Computed values

Calculations on La2InS4Cl [C2/m] with DFT-r2SCAN yield a mean distance from La to its 3 nearest neighbours of 2.894 Å.